DFT results

oxygen vacancy with incorporated hydrogen near the interface between amorphous Hf₀.₅Zr₀.₅O₂ and the amorphous SiO₂ beneath it, distance from interface 1 into the amorphous Hf₀.₅Zr₀.₅O₂: 1.2 Å by DFT-HSE06 (remark: one site in one model; a nearby site is lower; a lower state of another sort isn't counted; a lower structure may be missing; the passivant doesn't stay bonded at the defect; includes a wider rearrangement of the stack; not checked against measurements) => binding energy (positive if bound) relative to interstitial H 4.5 Å into the amorphous Hf0.5Zr0.5O2 (Fermi level at the VBM of amorphous Hf0.5Zr0.5O2) -0.29 eV, binding energy (positive if bound) relative to interstitial H 4.5 Å into the amorphous Hf0.5Zr0.5O2 (Fermi level at mid-gap of amorphous Hf0.5Zr0.5O2) -0.04 eV